Calculated properties

adsorbate-free Mo(110), one impact of a neutral 50 eV Ar atom, launched straight down at a 0 K slab, toward a spot 0.1 Å from the middle of the widest space between top atoms, on a line 1.56 Å from one top Mo and 1.72 Å from a second, depths counted down from the highest host atom, negative values lying above it by r2SCAN molecular dynamics (remark: one trajectory, not a mean) → gain in potential energy (at 0.8 fs) -0.03 eV, gain in potential energy (at 5 fs) 0.04 eV, gain in potential energy (at 9.2 fs) 0.40 eV, gain in potential energy (at 13.4 fs) 1.58 eV, gain in potential energy (at 17.7 fs) 5.47 eV, gain in potential energy (at 22.4 fs) 15.55 eV